Simulation summary

| Compound | Space group | Case | Method | Remark | Result |
|---|---|---|---|---|---|
| Pb3Sn3S4Se2 | P3m1 | under uniaxial strain of -2% in the [11-20] direction | r²SCAN | doubtful: the cells may differ in a second way, such as a distortion that only some of them made, so their differences needn't come from the stated change | computed band gap 0.2 eV |
| C16H6N4O4 | P21 | at 1.5 GPa | MN15-L | - | computed smallest direct gap 1.609 eV |
| Ag4InGaB2S8 | C2 | - | GGA-PBEsol | - | energy of formation -0.4 eV per atom |
| Ta4Nb3 | P6/mmm | on the lattice of Ta4V3 | r²SCAN | - | bulk modulus 304 GPa |
| YAgGa | C2/m | - | SevenNet-0 (machine-learned potential) | - | shear modulus (Hill average) 14.78 GPa; Young's modulus (Hill average) 41.46 GPa; Poisson's ratio (Hill average) 0.403; longitudinal speed of sound in a polycrystal 3.642 km/s; transverse speed of sound in a polycrystal 1.468 km/s; elastic Debye temperature 178.0 K |
| ordered GeSe0.5Te0.5 | - | freestanding sheet, in-plane strain: -0.75%, biaxial | N12-SX | doubtful: it relaxed to a cell whose proportions differ from the given one's by over 8% | electron affinity 3.1 eV |
| CuAl4Sb4Te | Cm | - | r²SCAN | - | computed band gap 0.0 eV |
| Sr2TiPbO6 | R-3 | - | GGA-PBEsol | without LO-TO splitting | top optical phonon 724 cm⁻¹ |
| Ir3RuO8 | Immm | - | LDA | - | density of states within about 0.4 eV of the Fermi level 0.468 states/eV per atom |
| CoCuInSb | P2/m | - | HSE | doubtful: it includes the strain energy of another functional's geometry | energy of formation 0.1 eV per atom |
| C22H12Se4 | P-1 | - | HSE06+D3(BJ) | - | computed band gap 2.2 eV |
| Ti2Co3Ni2Al3 | P4mm | - | GGA-PBEsol | - | refractive index at 193 nm 1.535; extinction coefficient at 193 nm 2.293 |